Relaxed structures from a DFT study of SiH3CH3 adsorbed on Si-terminated Mo3Si(110) precovered with 17.7 F per nm²

They can include metastable forms and reference structures, such as a clean host or a free molecule. Learned potentials proposed many of the starting structures, and made any amorphous part.

A slab (CF24H6Mo48Si25), relaxed in rev-vdW-DF2 with the first 32 atoms held:
104
Lattice="11.9807 0 0 -3.9936 11.2955 0 0 0 25" pbc="T T F"
Si 5.99 0 6
Si 9.984 1.412 6
Si 1.997 2.824 6
Si 5.99 4.236 6
Si -1.997 5.648 6
Si 1.997 7.06 6
Si 5.99 8.472 6
Si -1.997 9.884 6
Mo 0.499 0.706 6.865
Mo 3.494 0.706 6.865
Mo -0.499 3.53 6.865
Mo 8.486 3.53 6.865
Mo 4.493 6.354 6.865
Mo 7.488 6.354 6.865
Mo 0.499 9.178 6.865
Mo 3.494 9.178 6.865
Mo 7.987 0.706 7.729
Mo 5.99 2.118 7.729
Mo 3.994 3.53 7.729
Mo 1.997 4.942 7.729
Mo 0 6.354 7.729
Mo -1.997 7.766 7.729
Mo 7.987 9.178 7.729
Mo 5.99 10.589 7.729
Mo 1.498 2.118 8.594
Mo 10.483 2.118 8.594
Mo 6.489 4.942 8.594
Mo 9.485 4.942 8.594
Mo 2.496 7.766 8.594
Mo 5.491 7.766 8.594
Mo -1.498 10.589 8.594
Mo 1.498 10.589 8.594
Si 4.001 1.431 9.418
Si 7.971 2.81 9.418
Si 0.007 4.255 9.417
Si 3.978 5.634 9.418
Si 7.994 7.079 9.419
Si -0.015 8.459 9.418
Si 4.001 9.903 9.418
Si 7.972 11.282 9.418
Mo 9.456 0.638 10.393
Mo 6.544 0.755 10.393
Mo 5.463 3.462 10.393
Mo 2.55 3.579 10.392
Mo 1.469 6.286 10.392
Mo -1.444 6.403 10.392
Mo -2.524 9.11 10.393
Mo 6.544 9.227 10.393
Mo 1.991 0.662 11.084
Mo 0.039 2.137 11.077
Mo 9.978 3.485 11.082
Mo 8.028 4.962 11.081
Mo 5.985 6.31 11.084
Mo 4.034 7.786 11.077
Mo 1.992 9.133 11.084
Mo 0.04 10.61 11.08
Mo 4.362 1.949 11.98
Mo 7.602 2.299 11.98
Mo 0.367 4.772 11.977
Mo 3.608 5.123 11.979
Mo 8.356 7.597 11.98
Mo -0.387 7.947 11.979
Mo 4.361 10.419 11.98
Mo 7.602 10.772 11.98
Si 10.226 2.029 13.226
Si 1.511 2.384 13.219
Si 6.232 4.854 13.227
Si 9.493 5.215 13.222
Si 2.234 7.68 13.224
Si 5.505 8.04 13.213
Si -1.754 10.501 13.225
Si 1.506 10.862 13.22
F 10.599 0.431 13.686
F 3.139 2.569 13.688
F 6.604 3.256 13.685
F -0.858 5.393 13.686
F 2.612 6.082 13.68
F 7.131 8.22 13.691
F -1.383 8.903 13.685
F 3.136 11.041 13.689
F 5.206 1.142 13.826
F 8.642 1.783 13.831
F 1.21 3.962 13.812
F 4.647 4.608 13.83
F 9.198 6.791 13.828
F 0.652 7.431 13.829
F 5.205 9.613 13.826
F -3.339 10.255 13.831
F 1.035 1.607 14.53
F 10.815 2.731 14.534
F 9.02 4.43 14.53
F 6.818 5.553 14.54
F 5.028 7.254 14.523
F 2.825 8.373 14.538
F 1.035 10.077 14.53
F -1.166 11.201 14.535
H 2.868 4.118 16.229
H 1.031 5.692 16.205
H 3.753 6.997 16.762
Si 2.132 5.131 17.048
C 3.291 6.489 17.619
H 1.512 4.426 18.208
H 4.094 6.078 18.246
H 2.748 7.241 18.21

A slab (CF24H6Mo48Si25), relaxed in rev-vdW-DF2 with the first 32 atoms held:
104
Lattice="11.9807 0 0 -3.9936 11.2955 0 0 0 25" pbc="T T F"
Si 5.99 0 6
Si 9.984 1.412 6
Si 1.997 2.824 6
Si 5.99 4.236 6
Si -1.997 5.648 6
Si 1.997 7.06 6
Si 5.99 8.472 6
Si -1.997 9.884 6
Mo 0.499 0.706 6.865
Mo 3.494 0.706 6.865
Mo -0.499 3.53 6.865
Mo 8.486 3.53 6.865
Mo 4.493 6.354 6.865
Mo 7.488 6.354 6.865
Mo 0.499 9.178 6.865
Mo 3.494 9.178 6.865
Mo 7.987 0.706 7.729
Mo 5.99 2.118 7.729
Mo 3.994 3.53 7.729
Mo 1.997 4.942 7.729
Mo 0 6.354 7.729
Mo -1.997 7.766 7.729
Mo 7.987 9.178 7.729
Mo 5.99 10.589 7.729
Mo 1.498 2.118 8.594
Mo 10.483 2.118 8.594
Mo 6.489 4.942 8.594
Mo 9.485 4.942 8.594
Mo 2.496 7.766 8.594
Mo 5.491 7.766 8.594
Mo -1.498 10.589 8.594
Mo 1.498 10.589 8.594
Si 4.001 1.431 9.418
Si 7.971 2.811 9.417
Si 0.007 4.255 9.419
Si 3.978 5.635 9.418
Si 7.995 7.079 9.418
Si -0.016 8.459 9.418
Si 4.001 9.903 9.417
Si 7.971 11.282 9.417
Mo 9.456 0.639 10.391
Mo 6.543 0.755 10.391
Mo 5.462 3.463 10.392
Mo 2.55 3.579 10.393
Mo 1.469 6.286 10.393
Mo -1.443 6.403 10.393
Mo -2.524 9.11 10.393
Mo 6.544 9.226 10.392
Mo 1.992 0.663 11.078
Mo 0.04 2.138 11.084
Mo 9.979 3.486 11.081
Mo 8.028 4.962 11.081
Mo 5.985 6.309 11.083
Mo 4.032 7.785 11.081
Mo 1.991 9.131 11.078
Mo 0.041 10.61 11.087
Mo 4.36 1.952 11.98
Mo 7.602 2.299 11.977
Mo 0.366 4.774 11.981
Mo 3.609 5.122 11.98
Mo 8.353 7.597 11.98
Mo -0.383 7.946 11.981
Mo 4.36 10.421 11.977
Mo 7.604 10.77 11.977
Si 10.228 2.02 13.222
Si 1.493 2.389 13.227
Si 6.232 4.848 13.224
Si 9.486 5.214 13.223
Si 2.243 7.668 13.221
Si 5.492 8.033 13.221
Si -1.744 10.488 13.216
Si 1.49 10.865 13.23
F 10.599 0.422 13.684
F 3.124 2.57 13.685
F 6.608 3.251 13.684
F -0.865 5.396 13.687
F 2.615 6.071 13.689
F 7.123 8.22 13.688
F -1.377 8.892 13.692
F 3.124 11.042 13.676
F 5.194 1.146 13.834
F 8.642 1.777 13.818
F 1.199 3.964 13.832
F 4.649 4.598 13.829
F 9.188 6.789 13.83
F 0.659 7.422 13.827
F 5.195 9.611 13.825
F -3.332 10.245 13.818
F 1.03 1.601 14.538
F 10.808 2.719 14.537
F 9.019 4.425 14.531
F 6.818 5.551 14.533
F 5.027 7.252 14.535
F 2.827 8.377 14.527
F 1.033 10.076 14.541
F -1.17 11.197 14.528
H 7.133 9.792 15.947
H 8.572 0.29 16.089
H 11.524 0.048 16.719
C 6.981 10.4 16.849
H 4.391 9.429 17.163
Si 5.154 10.712 17.156
H 7.426 9.859 17.696
H 8.944 0.102 18.466

A slab (CF24H6Mo48Si25), relaxed in rev-vdW-DF2 with the first 32 atoms held:
104
Lattice="11.9807 0 0 -3.9936 11.2955 0 0 0 25" pbc="T T F"
Si 5.99 0 6
Si 9.984 1.412 6
Si 1.997 2.824 6
Si 5.99 4.236 6
Si -1.997 5.648 6
Si 1.997 7.06 6
Si 5.99 8.472 6
Si -1.997 9.884 6
Mo 0.499 0.706 6.865
Mo 3.494 0.706 6.865
Mo -0.499 3.53 6.865
Mo 8.486 3.53 6.865
Mo 4.493 6.354 6.865
Mo 7.488 6.354 6.865
Mo 0.499 9.178 6.865
Mo 3.494 9.178 6.865
Mo 7.987 0.706 7.729
Mo 5.99 2.118 7.729
Mo 3.994 3.53 7.729
Mo 1.997 4.942 7.729
Mo 0 6.354 7.729
Mo -1.997 7.766 7.729
Mo 7.987 9.178 7.729
Mo 5.99 10.589 7.729
Mo 1.498 2.118 8.594
Mo 10.483 2.118 8.594
Mo 6.489 4.942 8.594
Mo 9.485 4.942 8.594
Mo 2.496 7.766 8.594
Mo 5.491 7.766 8.594
Mo -1.498 10.589 8.594
Mo 1.498 10.589 8.594
Si 4.01 1.425 9.418
Si 7.979 2.805 9.418
Si 0.016 4.249 9.417
Si 3.986 5.629 9.418
Si 8.003 7.073 9.418
Si -0.008 8.453 9.418
Si 4.01 9.897 9.418
Si 7.98 11.276 9.418
Mo 9.43 0.656 10.393
Mo 6.518 0.774 10.393
Mo 5.437 3.481 10.393
Mo 2.525 3.597 10.392
Mo 1.443 6.304 10.392
Mo -1.469 6.422 10.392
Mo -2.551 9.129 10.392
Mo 6.518 9.245 10.393
Mo 2.002 0.751 11.081
Mo -0.041 2.098 11.082
Mo 9.989 3.573 11.077
Mo 7.948 4.922 11.084
Mo 5.996 6.398 11.08
Mo 3.953 7.746 11.084
Mo 2.002 9.222 11.077
Mo -0.04 10.57 11.083
Mo 4.377 1.938 11.98
Mo 7.622 2.287 11.98
Mo 0.383 4.761 11.977
Mo 3.628 5.108 11.98
Mo 8.37 7.587 11.98
Mo -0.367 7.934 11.979
Mo 4.376 10.409 11.98
Mo 7.621 10.757 11.98
Si 10.485 1.846 13.226
Si 1.752 2.217 13.222
Si 6.491 4.671 13.225
Si 9.73 5.043 13.219
Si 2.502 7.491 13.226
Si 5.744 7.865 13.22
Si -1.495 10.318 13.227
Si 1.751 10.695 13.211
F 5.372 0.992 13.69
F 8.854 1.665 13.686
F 1.377 3.813 13.687
F 4.86 4.488 13.685
F 9.362 6.64 13.687
F 0.869 7.314 13.68
F 5.37 9.461 13.689
F -3.126 10.136 13.686
F 10.78 0.27 13.831
F 3.336 2.464 13.827
F 6.788 3.095 13.83
F -0.662 5.285 13.811
F 2.794 5.916 13.829
F 7.328 8.113 13.826
F -1.199 8.742 13.829
F 3.334 10.936 13.825
F 1.169 1.51 14.53
F 10.95 2.635 14.534
F 9.156 4.335 14.53
F 6.955 5.459 14.534
F 5.161 7.159 14.53
F 2.958 8.278 14.54
F 1.169 9.983 14.521
F -1.032 11.103 14.539
H 1 5.72 16.219
H -1.12 6.886 16.206
H 1.264 8.728 16.754
Si 0.076 6.559 17.043
C 0.932 8.127 17.612
H -0.381 5.741 18.204
H 1.814 7.89 18.224
H 0.253 8.744 18.218

A slab (CF24H6Mo48Si25), relaxed in rev-vdW-DF2 with the first 32 atoms held:
104
Lattice="11.9807 0 0 -3.9936 11.2955 0 0 0 25" pbc="T T F"
Si 5.99 0 6
Si 9.984 1.412 6
Si 1.997 2.824 6
Si 5.99 4.236 6
Si -1.997 5.648 6
Si 1.997 7.06 6
Si 5.99 8.472 6
Si -1.997 9.884 6
Mo 0.499 0.706 6.865
Mo 3.494 0.706 6.865
Mo -0.499 3.53 6.865
Mo 8.486 3.53 6.865
Mo 4.493 6.354 6.865
Mo 7.488 6.354 6.865
Mo 0.499 9.178 6.865
Mo 3.494 9.178 6.865
Mo 7.987 0.706 7.729
Mo 5.99 2.118 7.729
Mo 3.994 3.53 7.729
Mo 1.997 4.942 7.729
Mo 0 6.354 7.729
Mo -1.997 7.766 7.729
Mo 7.987 9.178 7.729
Mo 5.99 10.589 7.729
Mo 1.498 2.118 8.594
Mo 10.483 2.118 8.594
Mo 6.489 4.942 8.594
Mo 9.485 4.942 8.594
Mo 2.496 7.766 8.594
Mo 5.491 7.766 8.594
Mo -1.498 10.589 8.594
Mo 1.498 10.589 8.594
Si 4.001 1.431 9.418
Si 7.971 2.811 9.418
Si 0.008 4.255 9.417
Si 3.978 5.635 9.418
Si 7.995 7.079 9.418
Si -0.016 8.458 9.418
Si 4.001 9.903 9.418
Si 7.971 11.282 9.418
Mo 9.456 0.638 10.393
Mo 6.544 0.756 10.393
Mo 5.463 3.462 10.393
Mo 2.551 3.579 10.392
Mo 1.47 6.286 10.392
Mo -1.443 6.403 10.392
Mo -2.524 9.11 10.392
Mo 6.544 9.227 10.393
Mo 1.991 0.661 11.083
Mo 0.039 2.137 11.08
Mo 9.978 3.484 11.079
Mo 8.028 4.962 11.085
Mo 5.985 6.31 11.078
Mo 4.034 7.786 11.084
Mo 1.992 9.134 11.078
Mo 0.041 10.61 11.082
Mo 4.361 1.949 11.98
Mo 7.604 2.298 11.981
Mo 0.367 4.773 11.977
Mo 3.61 5.123 11.979
Mo 8.353 7.599 11.98
Mo -0.384 7.946 11.978
Mo 4.36 10.422 11.98
Mo 7.603 10.769 11.98
Si 10.23 2.023 13.222
Si 1.501 2.385 13.219
Si 6.241 4.841 13.217
Si 9.48 5.218 13.228
Si 2.243 7.666 13.219
Si 5.486 8.037 13.228
Si -1.754 10.495 13.223
Si 1.497 10.862 13.225
F 10.603 0.426 13.688
F 3.131 2.57 13.685
F 6.609 3.246 13.691
F -0.868 5.395 13.677
F 2.615 6.07 13.691
F 7.118 8.217 13.684
F -1.378 8.898 13.686
F 3.128 11.044 13.685
F 5.195 1.142 13.831
F 8.646 1.775 13.828
F 1.204 3.962 13.82
F 4.654 4.597 13.823
F 9.188 6.794 13.832
F 0.657 7.424 13.819
F 5.194 9.614 13.832
F -3.338 10.245 13.828
F 1.033 1.605 14.534
F 10.814 2.729 14.531
F 9.02 4.428 14.538
F 6.817 5.55 14.528
F 5.023 7.248 14.538
F 2.825 8.377 14.525
F 1.031 10.074 14.534
F -1.171 11.199 14.533
H 3.293 4.159 15.979
H 0.589 5.686 16.094
H 2.078 3.12 16.767
C 2.684 4.03 16.885
Si 1.6 5.534 17.185
H 2.425 6.779 17.224
H 3.371 3.875 17.729
H 0.866 5.407 18.478

A slab (CF24H6Mo48Si25), relaxed in rev-vdW-DF2 with the first 32 atoms held:
104
Lattice="11.9807 0 0 -3.9936 11.2955 0 0 0 25" pbc="T T F"
Si 5.99 0 6
Si 9.984 1.412 6
Si 1.997 2.824 6
Si 5.99 4.236 6
Si -1.997 5.648 6
Si 1.997 7.06 6
Si 5.99 8.472 6
Si -1.997 9.884 6
Mo 0.499 0.706 6.865
Mo 3.494 0.706 6.865
Mo -0.499 3.53 6.865
Mo 8.486 3.53 6.865
Mo 4.493 6.354 6.865
Mo 7.488 6.354 6.865
Mo 0.499 9.178 6.865
Mo 3.494 9.178 6.865
Mo 7.987 0.706 7.729
Mo 5.99 2.118 7.729
Mo 3.994 3.53 7.729
Mo 1.997 4.942 7.729
Mo 0 6.354 7.729
Mo -1.997 7.766 7.729
Mo 7.987 9.178 7.729
Mo 5.99 10.589 7.729
Mo 1.498 2.118 8.594
Mo 10.483 2.118 8.594
Mo 6.489 4.942 8.594
Mo 9.485 4.942 8.594
Mo 2.496 7.766 8.594
Mo 5.491 7.766 8.594
Mo -1.498 10.589 8.594
Mo 1.498 10.589 8.594
Si 4 1.431 9.418
Si 7.972 2.811 9.417
Si 0.007 4.255 9.418
Si 3.978 5.634 9.418
Si 7.994 7.079 9.418
Si -0.015 8.458 9.418
Si 4.001 9.903 9.418
Si 7.972 11.282 9.418
Mo 9.457 0.638 10.392
Mo 6.544 0.755 10.391
Mo 5.463 3.462 10.392
Mo 2.55 3.579 10.393
Mo 1.47 6.286 10.393
Mo -1.443 6.403 10.393
Mo -2.524 9.109 10.392
Mo 6.544 9.226 10.393
Mo 1.991 0.66 11.082
Mo 0.042 2.139 11.081
Mo 9.979 3.485 11.082
Mo 8.03 4.963 11.08
Mo 5.985 6.308 11.085
Mo 4.035 7.786 11.079
Mo 1.992 9.132 11.084
Mo 0.041 10.61 11.08
Mo 4.361 1.949 11.979
Mo 7.601 2.299 11.975
Mo 0.368 4.774 11.98
Mo 3.607 5.123 11.98
Mo 8.355 7.597 11.981
Mo -0.386 7.947 11.98
Mo 4.361 10.421 11.979
Mo 7.602 10.77 11.979
Si 10.226 2.03 13.225
Si 1.5 2.392 13.222
Si 6.225 4.858 13.227
Si 9.487 5.214 13.223
Si 2.235 7.679 13.226
Si 5.497 8.037 13.222
Si -1.758 10.501 13.226
Si 1.503 10.861 13.22
F 10.598 0.431 13.678
F 3.131 2.57 13.686
F 6.6 3.257 13.676
F -0.864 5.393 13.687
F 2.609 6.08 13.683
F 7.127 8.218 13.688
F -1.385 8.902 13.684
F 3.133 11.046 13.688
F 5.2 1.143 13.828
F 8.639 1.785 13.822
F 1.207 3.968 13.829
F 4.643 4.605 13.834
F 9.193 6.789 13.83
F 0.651 7.43 13.832
F 5.201 9.613 13.822
F -3.342 10.254 13.831
F 1.03 1.606 14.531
F 10.808 2.726 14.54
F 9.017 4.428 14.534
F 6.816 5.549 14.54
F 5.025 7.253 14.532
F 2.826 8.378 14.535
F 1.033 10.079 14.532
F -1.169 11.201 14.535
H 6.694 1.843 15.934
H 9.265 0.068 16.108
H 7.963 2.701 16.837
C 7.266 1.851 16.873
H 3.255 10.366 16.993
Si 8.181 0.23 17.124
H 6.557 2.025 17.695
H 8.812 0.187 18.476
